{"formula": "Ba2Pd4Sn3Bi", "sg": "C222", "xc": "r2SCAN meta-GGA", "density of states within about 0.4 eV of the Fermi level [states/eV per atom]": 0.488}